First-principles data

With r2SCAN, we obtain for S on the P site (S_P) in tetragonal TiPt5P (#123) (1 in every 4 substituted) a substitution energy E_sub of 2.01 eV. Calculations on monoclinic Sr5N2S2 (#12) with HSE06 yield a theoretical minimum direct energy gap of 1.800 eV. With HSE06, we obtain for stannite Cu2HgSiTe4 a theoretical largest eigenvalue gap in the neighborhood of the Fermi level of 0.874 eV and a theoretical electronic gap between occupied and empty levels of 0.874 eV. With r2SCAN, we obtain for rhombohedral Sc8CAs3S3 (#166) a lattice parameter along the a axis of 7.424 Å and a c of 18.42 Å. With r2SCAN, we obtain for Al on the Ge site (Al_Ge) in clinopyroxene CoGeO3 (1 in every 8 substituted) a cell spin magnetic moment of 25 μB and a largest atomic spin magnetic moment of 2.763 μB. Calculations on Ni on the Cu site (Ni_Cu) (next to 8 Au and 4 Zn) in monoclinic Au4Cu3Zn (#12) (1 in every 12 substituted) with HSE06 yield a substitution energy E_sub of 0.36 eV. Calculations on a neutral missing Ti atom (v_Ti) in tetragonal TiAlN (#119) (supercell size: 30 atoms) with HSE06 (remark: doubtful: the average over energy may be far from the value at the Fermi level itself, and can even change the other way) yield an electronic density of states near the Fermi level (within about 0.4 eV) of 0.343 states/eV per atom. With HSE06, we obtain for hexagonal ordered RhZn2Ge0.5Si0.5(11-20) surface (#187) (slab thickness = 10.2 Å) (remark: doubtful: it includes the strain energy of another functional's geometry) a surface energy γ of 1.39 J/m^2. With r2SCAN, we obtain for GaAl7As4Sb4 (R3m) a lattice parameter along the a axis of 4.188 Å and a c of 82.25 Å. Calculations on a (0001) film of Fe2Co3 (about 8 Å thick ({111} on the underlying cubic axes), with Mn for the outermost Co) with PBEsol yield an electronic density of states near the Fermi level (within about 0.2 eV) of 1.096 states/eV per atom, a spin polarisation in the vicinity of the Fermi level of -48.12 % and a largest atomic spin magnetic moment of 3.787 μB. With PBEsol, we obtain for orthorhombic Ti5Te (#65) an elastic-constant Debye temperature TD of 311.2 K. Calculations on tetragonal Ti2WAl (#123) with vdW-DF-cx yield an electronic density of states near the Fermi level (within about 0.4 eV) of 0.674 states/eV per atom. With HISS, we obtain for cubic Cs2CeCl6 (#225) a theoretical minimum direct energy gap of 4.048 eV. With r2SCAN+D3(BJ), we obtain for neutral N on the Ga site (N_Ga) in trigonal Zr10Ga6N (#162) (supercell size: 34 atoms) an electronic density of states near the Fermi level (within about 0.4 eV) of 0.705 states/eV per atom. Calculations on monoclinic ordered Hf0.5Zr0.5TaSe4 (#8) with r2SCAN-L yield an electronic density of states near the Fermi level (within about 0.4 eV) of 0.410 states/eV per atom. Calculations on Cd on the Ti site (Cd_Ti) in tetragonal MgTi2O4 (#141) (1 in every 8 substituted) with r2SCAN yield a lattice parameter along the a axis of 6.043 Å, a c of 8.563 Å, a mean dopant–neighbour distance over the 6 closest atoms of 2.260 Å and a change in cell volume per atom of 2.432 %. Calculations on monoclinic Mo2Rh2Pt5(100) surface (#12) (slab thickness = 16.5 Å) with HSE06 yield a theoretical band gap Eg of 0.00 eV. With HSE06, we obtain for orthorhombic Nb2Sn3(001) surface (#64) (slab thickness = 14.2 Å) an electronic density of states near the Fermi level (within about 0.2 eV) of 0.453 states/eV per atom. Calculations on a neutral missing Al atom (v_Al) (site 3 of 4) in trigonal In2Al4P5As (#156) (supercell size: 48 atoms) with r2SCAN+D3(BJ) (remark: doubtful: the moment doesn't fit the electron count, so bands are partly filled on this k-mesh) yield a theoretical largest eigenvalue gap in the neighborhood of the Fermi level of 0.858 eV and a theoretical electronic gap between occupied and empty levels of 0.000 eV. Calculations on neutral Sb on the In site (Sb_In) (site 2 of 3) in triclinic ordered In0.75Al0.25As0.5Sb0.5 (#1) (32-atom cell, chemical potentials of the pure elements) with HSE06 (remark: doubtful: it includes the strain energy of another functional's geometry) yield a formation energy E_f of 1.96 eV. With r2SCAN+rVV10, we obtain for tetragonal Zr3Fe2Rh(110) surface (#123) (slab thickness = 9.0 Å) (remark: doubtful: it includes the strain energy of another functional's geometry) a surface energy γ of 2.10 J/m^2. Calculations on a neutral missing Se atom (v_Se) (site 1 of 5) in monoclinic TaW3S3Se5 (#8) (supercell size: 24 atoms) with HISS yield an electronic density of states near the Fermi level (within about 0.4 eV) of 0.241 states/eV per atom. With HSE06, we obtain for neutral Pt on the Nb site (Pt_Nb) (site 2 of 2) in a sheet of PtSnNb2S8 (supercell size: 36 atoms) (remark: doubtful) an E_vac − EF of 5.83 eV. Calculations on tetragonal V2Ni9Ga (#123) with r2SCAN (remark: doubtful) yield a largest atomic spin magnetic moment of 0.477 μB. Calculations on monoclinic CaLa2Ru(100) surface (#12) (slab thickness = 6.3 Å) with HSE12 yield an ionisation energy of 2.67 eV. Calculations on Ni on the Pt site (Ni_Pt) (site 4 of 4) in tetragonal V2Pt9Au (#123) (1 in every 18 substituted) with OFR2 yield an electronic density of states near the Fermi level (within about 0.4 eV) of 0.951 states/eV per atom, a spin polarisation in the vicinity of the Fermi level of 34.41 % and a largest atomic spin magnetic moment of 1.079 μB. With r2SCAN, we obtain for Ge on the In site (Ge_In) in cubic Co4InSe8 (#216) (1 in every 4 substituted) an electronic density of states near the Fermi level (within about 0.4 eV) of 0.497 states/eV per atom. Calculations on pyrite-type SiN2(001) surface (slab thickness = 4.4 Å) with WC yield a surface energy γ of 2.34 J/m^2. With r2SCAN, we obtain for S on the Te site (S_Te) (site 1 of 2) in monoclinic ordered PbSe0.625Te0.375 (#12) (1 in every 9 substituted) a lattice parameter along the a axis of 7.704 Å, a b-axis length of 4.445 Å, a c of 29.14 Å, a mean dopant–neighbour distance over the 6 closest atoms of 3.063 Å and a change in cell volume per atom of -1.051 %. Calculations on a neutral O interstitial in Ag2CuSnS4 (I-4) (32-atom cell, from the pure elements) with PBEsol yield a formation energy E_f of -0.38 eV. With vdW-DF, we obtain for a neutral missing Ir atom (v_Ir) in hexagonal BaIr2Ga9 (#191) (24-atom cell, chemical potentials of the pure elements) (remark: doubtful: it includes the strain energy of another functional's geometry) a formation energy E_f of 0.86 eV. Calculations on monoclinic ordered Mg0.4Cd0.4Hg0.2Se0.2Te0.8 (#8) with PBEsol yield a V/N of 32.6 Å^3/atom.